When the (210) surface of sillimanite (Al2SiO5) (top layer a half-occupied layer of AlO, then a half-occupied layer of O, a half-occupied layer of O, a half-occupied layer of SiO2, a half-occupied layer of Al, a half-occupied layer of SiO2, a half-occupied layer of O, a half-occupied layer of O, AlO, Al, a half-occupied layer of AlO and O, from the bulk band edges) is calculated with DFT (r2SCAN), the electron affinity is 2.05 eV.
We ran r2SCAN+U on the (2-1-14) surface of MnInGaF6 [P312] (ending in 2 F (out of MnInGaF4) over F, MnInGaF2 (out of MnInGaF4) and F) and found that its moment within spheres of topmost atoms (Mn) is 4.17 μB.
When tetragonal CoPd2Pt2(101) surface [I4/mmm] (top layer a half-occupied layer of Co, then Pd) is calculated with DFT (r2SCAN), the work function is 4.77 eV.
When a native Ga interstitial in zinc-blende gallium arsenide [F-43m] is calculated with DD-RSH-CAM (remark: further charges may be stable), the transition level above valence band (+2/+1) is 0.24 eV, the transition level below conduction band (+2/+1) is 1.29 eV and the transition level below conduction band (+1/0) is 0.00 eV.
We ran hybrid DFT (HSE06) on a N-for-O substitution in trigonal MgGeTeO6 [P-31c] and found that its transition level above valence band (+3/+2) is 1.03 eV, its transition level below conduction band (+3/+2) is 3.70 eV, its transition level above valence band (0/-1) is 3.06 eV and its transition level below conduction band (0/-1) is 1.66 eV.
We ran r2SCAN+rVV10 on rhombohedral TlLuSe2(10-14) surface [R-3m] (top layer Se, then TlLu) and found that its outer atoms move out from slab middle (Se) is -0.02 Å.
When a neutral Te monovacancy in tetragonal lanthanum copper oxytelluride [P4/nmm] (at the Te-rich extreme) is calculated with DFT (r2SCAN), the unrelaxed formation energy is 3.42 eV and the change of net moment is 0.0 μB.
We ran r2SCAN with HSE06 band edges on Al on Ca's site in Ca3Al2O6 [I4/mmm] (site 2a at 0 0 0) and found that its zero phonon line (hole capture at charge 0) is 3.70 eV, its relaxation energy (hole capture at charge 0) is 1.31 eV, its mean phonon energy (hole capture at charge 0) is 72 meV, its lower bound on the Huang Rhys factor (hole capture at charge 0) is 18.0, its classical barrier to nonradiative capture (hole capture at charge 0) is 1.10 eV and its emission peak if radiative (hole capture at charge 0) is 2.40 eV.
We ran hybrid DFT (HSE06) on Zn vacancy in Zn4SeS3 [P-43m] (remark: further charges may be stable) and found that its transition level above valence band (+2/0) is 0.49 eV, its transition level below conduction band (+2/0) is 2.57 eV, its transition level above valence band (0/-1) is 0.87 eV, its transition level below conduction band (0/-1) is 2.19 eV, its transition level above valence band (-1/-2) is 1.00 eV and its transition level below conduction band (-1/-2) is 2.06 eV.
When tetragonal Mg3RhPd2(001) surface [P4/mmm] (top layer Pd, then Mg) is calculated with DFT (r2SCAN), the work function is 4.34 eV.
When orthorhombic WO(PO4) [Pna2_1] is calculated with r2SCAN+U, the energy of formation is -2.32 eV per atom.
We ran hybrid DFT (HSE06) on a Hf-for-Si substitution in β-silicon nitride (remark: some electrons of Hf_Si(-2) may be the host's own) and found that its net spin moment (charge -2) is 0 μB.
When trigonal Zr3IBr7 [P3m1] is calculated with hybrid DFT (HSE06), the computed layer band gap is 1.52 eV.
We ran DFT (r2SCAN) on β-TiCu3(010) surface (top layer a half-occupied layer of Cu, then TiCu) and found that its work function is 4.55 eV.
We ran RPA+ on HSE06's orbitals on diffusion of interstitial Si in hafnium oxide (polar orthorhombic, charge state +4) (remark: this method missed its lab check) and found that its migration barrier (along [0 0 1]) is 1.80 eV.
When the (110) surface of ZrNi4As2 [P42/mnm] (ending in half a plane of Ni over Zr2As2) is calculated with DFT (r2SCAN), the work function is 4.34 eV.